AlN, sheet by PBE → conduction band minimum below the vacuum level 2.42 eV
CdZnSn2Sb4 (I-4), -3% uniaxial strain along [100], other dimensions held by PBE → average nearest-neighbour interatomic distance 2.724 angstrom, minimum first-shell coordination distance d_min of Cd 2.808 angstrom, first-shell Cd bond distance (max.) 2.808 angstrom
SiC (P-6m2), started as WC type by LDA → DOS near EF (about ±0.2 eV) 0.297 states/eV per atom, average Fermi velocity 10.56 10⁵ m/s
Ag2La2Si3O10 (I4/mmm) by MACE-MPA-0 (machine-learned potential) → lowest q = 0 optical phonon frequency ν_opt (minus sign if imaginary) 35.66 cm-1
HfTiV2O8 (Cm), +2.4% biaxial strain in the (010) plane by PBEsol → lattice parameter a 10.80 angstrom, lattice parameter b 3.792 angstrom, c 7.655 angstrom, mass density 5.196 g/cc, average nearest-neighbour interatomic distance 1.861 angstrom, minimum first-shell coordination distance d_min of Hf 1.986 angstrom
In2Ga2SSe3 (P3m1), -1.5% biaxial strain in the (0001) plane by PET-OMat-S+D3(BJ) (machine-learned potential) → E(ε) − E(0) 3.690 meV/atom, average in-plane normal stress (+ tensile, − compressive) -1.577 GPa
In2Ga2AlP5 (Cm), -1% biaxial strain in the (010) plane by PET-OMat-S (machine-learned potential) → volume per atom 22.6 A^3/atom
SrRuO3 (I4/mcm), +1.2% uniaxial strain along [110] by MACE-MPA-0 (machine-learned potential) → E(ε) − E(0) 0.832 meV/atom, uniaxial stress σ (positive in tension) 1.747 GPa
VNbO4 (Cmmm) by PBEsol → formation enthalpy -2.54 eV per atom
Ni2GeNb (Pmmn) by PBEsol (remark: without LO-TO splitting) → highest-frequency Γ mode without LO–TO splitting 292 cm-1
PtNiSi2 (Pmc21) by vdW-DF-cx → DOS near EF (about ±0.2 eV) 0.255 states/eV per atom
La2Au2GePb (P3m1) by PBE (remark: doubtful) → DOS near EF (about ±0.2 eV) 0.134 states/eV per atom